Simulation summary

Q: What does vdW-DF give for Sr3V2O8 in R-3m (under uniaxial strain of +2.4% in the [0001] direction)?
A: The hole conductivity effective mass (directional harmonic mean) is 2.207 m₀, the strain energy Es is 3.491 meV atom⁻¹ and the uniaxial stress (tension positive) is 3.091 GPa.